gas-phase dissociative electron attachment e⁻ + nPrSH → CH3CH2CH2S + H⁻, parent molecule: 1-propanethiol
functional: ωB97M-V//ωB97X-D3(BJ)
remark: not checked against measurements
thermochemical threshold energy at 0 K: 2.90 eV

the gas-phase dissociative ionization e⁻ + SiHCl2I → SiCl2I + H⁺ + 2 e⁻
functional: ωB97M-V//ωB97X-D3(BJ)
remark: not checked against measurements
thermochemical threshold energy at 0 K: 17.24 eV